Calculated properties

hexagonal MnNiGe in P63/mmc
functional: DFT (r2SCAN)
formation energy from the elements: -0.29 eV per atom